1. BaCuSn (P63/mmc), neutral Sn interstitial, 24-atom cell, from the pure elements: HSE06 (remark: doubtful: it includes the strain energy of another functional's geometry) formation energy -0.44 eV
2. NbPd6Zn (P4/mmm), neutral Nb vacancy, 32-atom cell, from the pure elements: r²SCAN formation energy 3.60 eV
3. GeSi3TiZr (C222_1), neutral vacancy on the Zr sublattice, 36-site supercell, all Δμ = 0 relative to the elemental phases: PET-OMAD-S (machine-learned potential) formation energy 3.74 eV
4. AgPtZr4 (P4/mmm), neutral Pt antisite on the Ag site, 24-site supercell, all Δμ = 0 relative to the elemental phases: BEEF-vdW (remark: doubtful: it includes the strain energy of another functional's geometry) formation energy -1.79 eV
5. Al2AsInN2 (Cm), neutral N antisite on the As site (next to 3 Al and 1 In), 36-site supercell, all Δμ = 0 relative to the elemental phases: vdW-DF2 (remark: doubtful: it includes the strain energy of another functional's geometry) formation energy -3.41 eV
6. Ge11Sn (P31m), neutral vacancy on the Ge sublattice (site 3 of 5), 36-site supercell, μ_Ge at the Ge-rich limit: r²SCAN formation energy 2.21 eV
7. AsNbOY (P4/nmm), neutral vacancy on the As sublattice, 32-site supercell, all Δμ = 0 relative to the elemental phases: PBEsol formation energy 2.99 eV
8. Mg2Rh2Zn (P4/mbm), neutral vacancy on the Zn sublattice, 40-site supercell, all Δμ = 0 relative to the elemental phases: HSE06 (remark: doubtful: it includes the strain energy of another functional's geometry) formation energy 3.12 eV
9. CsCr5S8 (C2/m), neutral He interstitial, 28-atom cell, from the pure elements: r²SCAN (remark: not the ground state) formation energy 0.64 eV
10. CoFe7 (R-3m), neutral vacancy on the Fe sublattice (site 3 of 4), 32-site supercell, μ_Co at the Co-rich limit: PBEsol formation energy 2.13 eV
11. AsGa2InN2 (P3m1), neutral vacancy on the Ga sublattice (next to 1 N), 24-site supercell, all Δμ = 0 relative to the elemental phases: PBEsol formation energy 1.33 eV
12. InSb2Te4, neutral vacancy on the In sublattice in a sheet, 28-site supercell, all Δμ = 0 relative to the elemental phases: PBEsol (remark: doubtful) formation energy 0.26 eV
13. MgCd6ZnS8 (P-42m), neutral Mg-on-Cd antisite (site 1 of 3), 32-atom cell, from the pure elements: WC (remark: doubtful: it includes the strain energy of another functional's geometry) formation energy -1.57 eV
14. F6Rb2Tc (P-3m1), neutral vacancy on the F sublattice, 27-site supercell, all Δμ = 0 relative to the elemental phases: r²SCAN formation energy 4.59 eV
15. BeSeTe3Zn3 (Cm), neutral vacancy on the Se sublattice, 32-site supercell, all Δμ = 0 relative to the elemental phases: r²SCAN formation energy 3.80 eV
16. RuCu3Al6 (P3m1), neutral Cu interstitial, 40-atom cell, from the pure elements: HSE06 (remark: doubtful: it includes the strain energy of another functional's geometry) formation energy -0.40 eV